DFT results

- La2CBr2 in R-3m, No. 166: r2SCAN+rVV10 energy of formation -1.39 eV per atom
- CaTi2O5 in Cmcm, No. 63: r2SCAN meta-GGA energy of formation -3.30 eV per atom
- LuInBr6 in C2, No. 5: r2SCAN+rVV10 energy of formation -1.52 eV per atom
- EuAuCd in Pnma: r2SCAN meta-GGA energy of formation -0.68 eV per atom
- Cs3Ce2ThTe6 in C2/m, No. 12: r2SCAN+rVV10 energy of formation -1.59 eV per atom
- SrPd3CuB in P6/mmm, No. 191: r2SCAN meta-GGA energy of formation -0.49 eV per atom
- MnGa2I2Br6 in C2/m, No. 12: r2SCAN+U+rVV10 energy of formation -0.90 eV per atom
- Hf2ZrMn in P4/mmm, No. 123: r2SCAN meta-GGA energy of formation 0.02 eV per atom
- Sc2AgSi3 in Fmmm, No. 69: r2SCAN meta-GGA energy of formation -0.48 eV per atom
- La5PdTe4 in I4/mmm, No. 139: r2SCAN+rVV10 energy of formation -1.58 eV per atom
- C10H14CuN4O12 in P-1, No. 2: r2SCAN+rVV10 energy of formation -0.70 eV per atom
- CsLi3Pb4Cl12 in Im-3, No. 204: r2SCAN+rVV10 energy of formation -1.67 eV per atom
- Cu13Au2 in P-1, No. 2: r2SCAN meta-GGA energy of formation 0.00 eV per atom
- Na2YGaI6 in R3, No. 146: r2SCAN+rVV10 energy of formation -1.27 eV per atom
- Na2PbMnBr8 in P2/m, No. 10: r2SCAN+U+rVV10 energy of formation -1.09 eV per atom
- KBaPS4 in Pnma, No. 62: r2SCAN+rVV10 energy of formation -1.40 eV per atom
- RbSb(SO4)F2 in Pna21: r2SCAN meta-GGA energy of formation -2.01 eV per atom
- CrRu4Ga3 in I4/mmm, No. 139: r2SCAN meta-GGA energy of formation -0.28 eV per atom
- Sc8Ni2Ru in C2/m: r2SCAN meta-GGA energy of formation -0.33 eV per atom
- Ag2MnBr5 in Cm, No. 8: r2SCAN+U+rVV10 energy of formation -0.63 eV per atom
- Y3Rh2Pt in P4/mmm, No. 123: r2SCAN meta-GGA energy of formation -1.01 eV per atom
- Sc3Ge4 in Cmcm, No. 63: r2SCAN meta-GGA energy of formation -0.74 eV per atom
- Hg2Mo5O16 in P2/c: r2SCAN meta-GGA energy of formation -1.84 eV per atom
- Zr2Ir6B in P4/mmm, No. 123: r2SCAN meta-GGA energy of formation -0.79 eV per atom
- Ag7S2BrCl2 in Imm2: r2SCAN meta-GGA energy of formation -0.29 eV per atom
- C6H4Cu2N4S2 in P21/c: r2SCAN+rVV10 energy of formation 0.08 eV per atom
- Hf3Co2Pd in P4/mmm, No. 123: r2SCAN meta-GGA energy of formation -0.47 eV per atom
- La2Pd4GaP3 in P-4m2, No. 115: r2SCAN meta-GGA energy of formation -1.04 eV per atom
- Y4Ir2Ag in R-3m: r2SCAN meta-GGA energy of formation -0.69 eV per atom
- HfTiGe2Sb2 in P4mm, No. 99: r2SCAN meta-GGA energy of formation -0.48 eV per atom
- MnNi3 in P63/mmc, No. 194: r2SCAN meta-GGA energy of formation -0.17 eV per atom
- La5Co6 in Cmmm: r2SCAN meta-GGA energy of formation 0.04 eV per atom